At the DD-PBE0 on HSE06 geometries level, N on Al's site in wurtzite AlN (space group P63mc) (charge -2, spin 1, about Cs symmetry, nucleus: Al with 4 N at 1.88 to 1.90 Å, 5.41 Å from the atom with the most spin, mean of 2 alike) (remark: the sign means little, as η is near 1) shows a ²⁷Al quadrupolar coupling constant of -2.55 MHz.
According to r2SCAN on HSE06 geometries, F on O's site next to a vacancy of Al in alpha-Al2O3 (space group R-3c) (charge -1, spin 1/2, about C1 symmetry, nucleus: Al with 6 O at 1.83 to 1.99 Å, 1.93 Å from the atom with the most spin) has a ²⁷Al quadrupolar coupling constant of 3.07 MHz and a site spin magnetisation (Voronoi-cell integration) of -0.005 electrons.
At the DFT-HSE06 level, Al_Si–v_N in β-Si₃N₄ (space group P6₃/m) (charge -1, spin 1/2, on the N site with 3 Si at a mean 1.73 Å, about Cs symmetry, nucleus: Al with 3 N at 1.87 to 1.89 Å, part of the defect, 2.72 Å from the atom with the most spin) shows a ²⁷Al quadrupolar coupling constant of 3.12 MHz, a η_EFG of 0.49, a site spin magnetisation (Voronoi-cell integration) of 0.089 electrons, an integrated s spin density inside the atomic PAW sphere of -0.005 electrons, a N_p↑ − N_p↓ in the atom's PAW sphere of 0.009 electrons and a d-projected spin magnetization within the atom's PAW sphere of 0.016 electrons.